## ordered Sn0.25Ge0.75 (#115), tin 3d5/2 core state
HSE06 hybrid DFT results
Fermi-referenced E_B: 482.44 eV